Q: What does r²SCAN give for Cs3RbTl2In2Te4 (Pm, monoclinic)?
A: The E_f is -0.77 eV per atom.

Task: estimate the GGA-PBEsol result for Nb8Cu (I4/mmm, tetragonal) (remark: without LO-TO splitting).
Answer: top zone-centre optical mode 217 cm^-1